DD-PBE0 predicts that an O vacancy holding one H in amorphous In-Hf oxide (In:Hf = 5:1) (remark: a learned potential made the glass; not checked against measurements; leaves out levels buried in the valence band; some of its traps are shallow in r2SCAN, and may ionise in a larger cell) has a site-to-site spread (SD) of the occupied defect Kohn-Sham eigenvalue, charge state -1 of 0.42 eV.

DD-PBE0 gives V_O in amorphous In-Ga-Sn-O (In:Ga:Sn = 4:1:1 at. ratio) (remark: a learned potential made the glass; leaves out levels buried in the valence band; some of its traps are shallow in r2SCAN, and may ionise in a larger cell) a site-to-site spread (SD) of the occupied defect Kohn-Sham eigenvalue, charge state 0 of 0.42 eV.

HSE06 gives O vacancy in amorphous In–La–O with a cation ratio In:La of 5:1 (remark: a learned potential made the glass; probably too shallow; leaves out levels buried in the valence band; some of its traps are shallow in r2SCAN, and may ionise in a larger cell) a site-to-site spread (SD) of the occupied defect Kohn-Sham eigenvalue, charge state 0 of 0.41 eV.